DFT results

crystal, symmetry, functional, a [angstrom], lattice constant c [angstrom], theoretical density [g/cm^3], average nearest-neighbor distance [angstrom], shortest interatomic contact [angstrom]
Ag₂Au, P-3m1, PBE, 2.938, 7.160, 12.81, 2.918, 2.908